Simulation summary

compound, space group, case, theory, result, lab value
SmSCl, Pmmn, -, vdW-DF-cx, density 4.39 g/cm³; energy above competing phases 81 meV/atom, -
NbGeSb, I4/mmm, -, DFT (PBE), density 8.13 g/cm³; energy above competing phases 151 meV/atom; cohesive energy 4.65 eV/atom; states at Fermi level 0.63 per eV per atom, -
barium monosilicide, Cmcm, -, DFT (PBE), density 4.35 g/cm³; energy above competing phases -39 meV/atom; cohesive energy 3.67 eV/atom; states at Fermi level 0.32 per eV per atom, density = 4.433 g/cm³ (X-ray)
Rb₂GeTeO₆, P3̄1c, -, DFT (r2SCAN), density 5.03 g/cm³; cohesive energy 4.07 eV/atom, -
Cu₃ZnScS₄, P1, no spin, DFT (r2SCAN), density 4.53 g/cm³; cohesive energy 4.13 eV/atom; states at Fermi level 0.114 per eV per atom, -
Ti₅Sn₃C₃, P3m1, -, DFT (r2SCAN), density 6.21 g/cm³; energy above competing phases 84 meV/atom; cohesive energy 5.79 eV/atom; states at Fermi level 0.47 per eV per atom, -
LuCoSn, Pnma, -, DFT (r2SCAN), density 9.84 g/cm³; energy above competing phases 5 meV/atom; cohesive energy 4.55 eV/atom, -
NpAl2, Fd-3m, -, DFT (r2SCAN), density 7.97 g/cm³; energy above competing phases -95 meV/atom; cohesive energy 4.29 eV/atom; states at Fermi level 0.56 per eV per atom, density = 8.189 g/cm³ (X-ray density)
Cu₃I₂Cl, P3̄m1, -, r2SCAN+rVV10, density 5.59 g/cm³; energy above competing phases 62 meV/atom; cohesive energy 3.05 eV/atom, -
Rb₄Bi₅Te₁₀, R3̄m, -, DFT (r2SCAN), density 6.04 g/cm³; energy above competing phases 42 meV/atom; cohesive energy 2.56 eV/atom; states at Fermi level 0.32 per eV per atom, -
ThOs, Cmcm, -, r2SCAN+rVV10, density 15.44 g/cm³; cohesive energy 7.77 eV/atom; states at Fermi level 0.38 per eV per atom, -
YbRh, Pm3̄m, -, r2SCAN+rVV10, density 12.28 g/cm³; energy above competing phases -90 meV/atom; cohesive energy 4.74 eV/atom; states at Fermi level 1.79 per eV per atom, -
DyCo₂Si₂, I4/mmm, -, DFT (r2SCAN), density 7.79 g/cm³; energy above competing phases -95 meV/atom; states at Fermi level 0.43 per eV per atom, -
MgPd₂Ga₂Sn, R3m, -, DFT-LDA, density 7.48 g/cm³; states at Fermi level 0.38 per eV per atom, -
BaCuSi, P63/mmc, -, DFT (r2SCAN), density 5.04 g/cm³; energy above competing phases 68 meV/atom; cohesive energy 3.84 eV/atom; states at Fermi level 0.67 per eV per atom, -
Li2ZnCl4, I4/mmm, -, DFT (r2SCAN), density 2.79 g/cm³; energy above competing phases 52 meV/atom; cohesive energy 3.13 eV/atom, -
Ca₂H₃Br, P3̄m1, -, DFT (r2SCAN), density 3.01 g/cm³; energy above competing phases 14 meV/atom, -
PbI2, Pnnm, -, r2SCAN+rVV10, density 5.84 g/cm³; energy above competing phases 42 meV/atom; cohesive energy 2.69 eV/atom, "PbI2 (P-3m1): cohesive energy = 140.5 kcal/mol, or 2.031 eV per atom (298 K); PbI2 (hexagonal, layered, P-3m1): density = 6.2 g/cm³"
NaYTiO4, P-421m, -, r2SCAN+rVV10, density 4.29 g/cm³; energy above competing phases 13 meV/atom; cohesive energy 6.43 eV/atom, -
NiAs-type magnesium telluride, P6₃/mmc, -, r2SCAN+rVV10, density 4.85 g/cm³; energy above competing phases 23 meV/atom; cohesive energy 3.17 eV/atom, "MgTe (phase not stated): cohesive energy = 132 kcal/mol (four-coordinate structure); MgTe (wurtzite, P63mc): density = 3.85 g/cm³"
Ag₂SiSe₃, P1̄, -, r2SCAN+rVV10, density 5.90 g/cm³; energy above competing phases 22 meV/atom; cohesive energy 3.52 eV/atom, -
Si₅₁Se, R3, -, DFT (r2SCAN), density 2.38 g/cm³; cohesive energy 4.60 eV/atom; states at Fermi level 0.066 per eV per atom, -
MgTeO₄, P2₁/c, -, r2SCAN+rVV10, density 5.41 g/cm³; cohesive energy 4.46 eV/atom, -
AuAlI₄, I4̄, -, r2SCAN+rVV10, density 5.44 g/cm³; energy above competing phases 28 meV/atom; cohesive energy 2.70 eV/atom, -
Cs₂CdO₂, I4/mmm, -, r2SCAN+rVV10, density 4.97 g/cm³; energy above competing phases 65 meV/atom; cohesive energy 2.95 eV/atom, -
V2O3(SeO4)2, C2/c, -, DFT (r2SCAN), density 3.70 g/cm³; energy above competing phases 28 meV/atom; cohesive energy 4.47 eV/atom, -
TmPd2In, Fm-3m, -, DFT (r2SCAN), density 11.05 g/cm³; energy above competing phases -35 meV/atom; states at Fermi level 0.45 per eV per atom, -
TbNi₂B₆, Immm, -, DFT (r2SCAN), density 7.00 g/cm³; states at Fermi level 0.282 per eV per atom, -
Cu3Mg2SbO6, C2/m, -, DFT (r2SCAN), density 5.34 g/cm³; energy above competing phases -23 meV/atom; cohesive energy 4.59 eV/atom, -
ZrCu2Si2, I4/mmm, -, DFT (r2SCAN), density 6.40 g/cm³; energy above competing phases -15 meV/atom; cohesive energy 5.06 eV/atom; states at Fermi level 0.20 per eV per atom, -
AlB, Cmcm, -, DFT (r2SCAN), density 3.17 g/cm³; energy above competing phases 188 meV/atom; cohesive energy 4.75 eV/atom; states at Fermi level 0.28 per eV per atom, -
AuBe, Pm3̄m, -, DFT (r2SCAN), density 13.38 g/cm³; energy above competing phases 33 meV/atom; cohesive energy 3.71 eV/atom; states at Fermi level 0.22 per eV per atom, -